W$_2$Se$_2$STe (Cm, monoclinic) by rVV10 => bulk modulus 49 GPa
Ga$_3$CuAs$_2$Se$_2$ (P$\bar{4}$m2, tetragonal) by PET-OMAD-S (machine-learned potential) => bulk modulus 65 GPa